TlCuBr$_5$ in No. 15; r²SCAN+rVV10; electron DOS effective mass: 0.95 m₀; effective density of states in the conduction band at 300 K: 2.3e+19 per cm³; splitting between the lowest CB and the next like-spin CB: 1.50 eV; m$_h$: 0.77 m₀; hole DOS effective mass: 2.4 m₀; hole effective density of states (Nv) at 300 K: 9.1e+19 per cm³
TlSrMnBr$_5$ in No. 15; r²SCAN+U+rVV10; electron DOS effective mass: 2.9 m₀; effective density of states in the conduction band at 300 K: 1.2e+20 per cm³; splitting between the lowest CB and the next like-spin CB: 0.10 eV; m$_h$: 8.0 m₀; hole DOS effective mass: 7.9 m₀; hole effective density of states (Nv) at 300 K: 5.6e+20 per cm³
C$_2$H$_{10}$Cr$_2$N$_2$O$_7$ in No. 15; r²SCAN+U+rVV10; electron DOS effective mass: 12 m₀; effective density of states in the conduction band at 300 K: 9.8e+20 per cm³; energy separation to the next conduction band: 0.00 eV; m$_h$: 9.3 m₀; hole DOS effective mass: 9.6 m₀; hole effective density of states (Nv) at 300 K: 7.5e+20 per cm³
ferric molybdate in No. 60; r²SCAN+U; electron DOS effective mass: 14 m₀; effective density of states in the conduction band at 300 K: 1.3e+21 per cm³; splitting between the lowest CB and the next like-spin CB: 0.00 eV; m$_h$: 28 m₀; hole DOS effective mass: 17 m₀; hole effective density of states (Nv) at 300 K: 1.7e+21 per cm³
Mg6MnFeO8 in P4/mmm; r²SCAN+U; electron DOS effective mass: 0.35 m₀; effective density of states in the conduction band at 300 K: 5.2e+18 per cm³; splitting between the lowest CB and the next like-spin CB: 0.71 eV; m$_h$: 6.7 m₀; hole DOS effective mass: 7.1 m₀; hole effective density of states (Nv) at 300 K: 4.8e+20 per cm³
MnBO3 in P21/m; r²SCAN+U; electron DOS effective mass: 3.1 m₀; effective density of states in the conduction band at 300 K: 1.4e+20 per cm³; splitting between the lowest CB and the next like-spin CB: 0.37 eV; m$_h$: 3.6 m₀; hole DOS effective mass: 6.8 m₀; hole effective density of states (Nv) at 300 K: 4.5e+20 per cm³
Cs$_6$OBr$_4$ in No. 167; r²SCAN+rVV10; electron DOS effective mass: 0.39 m₀; effective density of states in the conduction band at 300 K: 6.1e+18 per cm³; energy separation to the next conduction band: 0.89 eV; hole DOS effective mass: 24 m₀; hole effective density of states (Nv) at 300 K: 2.9e+21 per cm³; energy offset between the first and second valence bands: 0.00 eV
Na$_3$U$_2$VSe$_6$ in No. 12; DFT (r2SCAN); electron DOS effective mass: 6.6 m₀; effective density of states in the conduction band at 300 K: 4.2e+20 per cm³; splitting between the lowest CB and the next like-spin CB: 0.42 eV; exchange splitting between the conduction band minima of the two spin channels: 0.80 eV; m$_h$: 3.6 m₀; hole DOS effective mass: 4.7 m₀
CsZnGaF$_6$ in No. 74; DFT (r2SCAN); electron DOS effective mass: 0.49 m₀; effective density of states in the conduction band at 300 K: 8.5e+18 per cm³; energy separation to the next conduction band: 3.25 eV; m$_h$: 2.3 m₀; hole DOS effective mass: 2.7 m₀; hole effective density of states (Nv) at 300 K: 1.1e+20 per cm³
CsYMgS3 in Cmcm; r²SCAN+rVV10; electron DOS effective mass: 2.2 m₀; effective density of states in the conduction band at 300 K: 8.3e+19 per cm³; energy separation to the next conduction band: 0.28 eV; m$_h$: 3.1 m₀; hole DOS effective mass: 6.6 m₀; hole effective density of states (Nv) at 300 K: 4.2e+20 per cm³
TlMgRuF$_6$ in No. 8; DFT (r2SCAN); electron DOS effective mass: 20 m₀; effective density of states in the conduction band at 300 K: 2.3e+21 per cm³; splitting between the lowest CB and the next like-spin CB: 0.06 eV; hole DOS effective mass: 21 m₀; hole effective density of states (Nv) at 300 K: 2.4e+21 per cm³; ΔE to next VB (same spin): 0.14 eV
C$_9$H$_{11}$N$_3$O$_2$ in No. 2; r²SCAN+rVV10; electron DOS effective mass: 11 m₀; effective density of states in the conduction band at 300 K: 8.8e+20 per cm³; energy separation to the next conduction band: 0.07 eV; m$_h$: 11 m₀; hole DOS effective mass: 7.2 m₀; hole effective density of states (Nv) at 300 K: 4.9e+20 per cm³